Computed values

When Cu3Au-type MnNi3 is calculated with GGA-PBE, the density of states within about 0.4 eV of the Fermi level is 1.036 states/eV per atom, the spin polarisation near the Fermi level is -1.74 % and the largest spin moment on one atom is 3.204 μB. Experiment gives MnNi3 (Pm-3m) an ordered moment of 3.2 μB (for Mn, ordered alloy).
When Nb2CN (space group P-3m1) is calculated with GGA-PBEsol, the density of states within about 0.4 eV of the Fermi level is 0.401 states/eV per atom.
We ran r²SCAN on an In-for-Ag substitution in AuAg2 (space group P-3m1) (x_In = 25%) and found that its density of states within about 0.4 eV of the Fermi level is 0.272 states/eV per atom.
When a Sr-for-Cs substitution in CsOs2O6 (space group I4_1/amd) (1-in-4 replacement) is calculated with GGA-PBE, the density of states within about 0.4 eV of the Fermi level is 0.575 states/eV per atom.
When Au5Sn (space group R32) is calculated with PW91, the density of states within about 0.4 eV of the Fermi level is 0.291 states/eV per atom.
When Sc2PtCdZn2 (space group Amm2) is calculated with PBE+rVV10L, the density of states within about 0.4 eV of the Fermi level is 0.747 states/eV per atom.
We ran DFT-LDA on an As-for-Se substitution in TiMoSe2Te2 (space group P-6m2) (-0.8% biaxial strain in the (0001) plane (indexed on the ordered cell), 1 in 8) (remark: doubtful: the average over energy may be far from the value at the Fermi level itself, and can even change the other way) and found that its density of states within about 0.4 eV of the Fermi level is 0.622 states/eV per atom.
We ran rev-vdW-DF2 on a neutral missing Se atom (next to 3 W) in WTaSe4 (space group P-6m2) (24-atom supercell) (remark: doubtful) and found that its density of states within about 0.4 eV of the Fermi level is 0.444 states/eV per atom.
We ran GGA-PBEsol on In4AsP2N (space group P-42m) (remark: doubtful) and found that its density of states within about 0.4 eV of the Fermi level is 0.085 states/eV per atom.
When the neutral H interstitial in A15 Ti3Au (32-atom supercell) is calculated with DFT-LDA, the density of states within about 0.4 eV of the Fermi level is 1.079 states/eV per atom.
When C substituting for N in B2NAs (space group C2/m) (25% C) is calculated with PBEsol+D3(BJ), the density of states within about 0.4 eV of the Fermi level is 0.161 states/eV per atom.
When Li substituting for Cu in HgBa2CuO4 (space group P4/mmm) (1 in 4) is calculated with GGA-PBEsol, the density of states within about 0.4 eV of the Fermi level is 0.086 states/eV per atom.